WC predicts that V2Cu3Pd3 [No. 21] (remark: not the ground state) has a mean density of states in a window of roughly ±0.4 eV centred on EF of 0.939 states/eV per atom, a spin polarisation near the Fermi level of 39.89 % and a highest spin moment of any atom of 0.887 μ_B.